Computed values

HSE06 predicts that substitutional tin (Sn_Zn) near the interface in an amorphous Al₂O₃-on-InGaZn₄O₇ stack, both layers amorphous (distance to interface 2 = 1.4 Å, in a-InGaZn₄O₇, O coordination number 4) (remark: one site in one model; a metastable level; the glass itself may hold the carrier; this method missed its lab check) has a defect level (+1/0) above EV of a-InGaZn₄O₇ of 1.76 eV, a depth of the (+1/0) defect level below the conduction band edge of amorphous InGaZn₄O₇ of 0.71 eV, a defect level (+1/0) above EV of a-Al₂O₃ of 1.90 eV and a depth of the (+1/0) defect level below the conduction band edge of amorphous Al₂O₃ of 3.54 eV. r2SCAN predicts that substitutional gallium (Ga_Hf) near the interface in an amorphous HfO₂-on-InGaZn₄O₇ stack, both layers amorphous (distance to interface 2 = 6.0 Å, in a-HfO₂, O coordination number 6) (remark: one site in one model; a metastable level in HSE06; the glass itself may hold the carrier; a charge may be bound only by the small cell; the same calculation in HSE06 missed its lab check) has a defect level (0/-1) above EV of a-InGaZn₄O₇ of 0.50 eV.